First-principles data

## amorphous GeS2 network, reaction S-S + HCl → S-Cl + H-S of one molecule with one S-S bond, at one 2.06 Å bond picked for a low product, with the attacked S bonded to 1 S and 1 Ge, and the leaving S to 1 S and 1 Ge at an angle of 114° to the bond, with the molecule beside it, before it reacts
r2SCAN+rVV10 results
remark: a learned potential made the glass
d(S_attacked–S_leaving): 2.06 Å
S–Cl distance (attacked atom to the molecule's Cl): 4.13 Å
separation of the migrating hydrogen from the molecule-derived chlorine: 1.30 Å
interatomic distance between the departing S and the migrating H: 7.08 Å